DFT results

ωB97M-V/SMD//B3LYP-D4 predicts that the second transition state in the aqueous cleavage of the Ti-N bond of Ti(NH2)3-NHTi(NH2)3 (a cluster model of a nitrogen-rich nitride of Ti) by H3PO4 (3 further explicit waters, etchant at 1 mol/L, a path on which the metal first binds the new group; at this point: Ti-O forms and Ti-N breaks) has a Ti–N(leaving group) Wiberg bond index of 0.04, an IAO net charge q(Ti) of the central atom of 1.37 e and a charge of the departing N atom in the intrinsic atomic orbital basis of -0.94 e. ωB97M-V/SMD//B3LYP-D4 predicts that TS1 of aqueous Ti-N scission by HCl in the surface-oxidised Ti nitride cluster model TiF3-NH2 (3 further explicit waters, etchant at 1 mol/L, its parts already together, a path on which the metal first binds the new group; at this point: Ti-Cl forms and H transfer) has a Ti–N(leaving group) Wiberg bond index of 0.38, an IAO net charge q(Ti) of the central atom of 1.61 e, a charge of the departing N atom in the intrinsic atomic orbital basis of -0.79 e and a Ti-Cl WBO (bond being formed) of 0.12.